Computed values

With DFT-r2SCAN, we obtain for Na3O(OH) [Ima2, No. 46] a NN O–H separation of 0.97 angstrom and a NN Na–O separation of 2.27 angstrom.
With DFT-r2SCAN, we obtain for Mg7IrPt2 [P3m1, No. 156] a NN Mg–Pt separation of 2.57 angstrom, a NN Mg–Ir separation of 2.62 angstrom and a shortest Mg–Mg bond length of 2.75 angstrom.